Computed values

| compound | symmetry | system | theory | result |
|---|---|---|---|---|
| Ga2PAs | Cm | -2% biaxial strain in the (100) plane | GFN1-xTB (tight binding) | E_strain 7.584 meV atom⁻¹; average in-plane stress (tensile positive) -2.654 GPa |
| CrMo3N4 | P-3m1 | -1.6% uniaxial strain along [1-100] | MACE-MPA-0 (machine-learned potential) | E_strain 3.887 meV atom⁻¹; longitudinal stress in uniaxial tension (+) or compression (−) -8.151 GPa |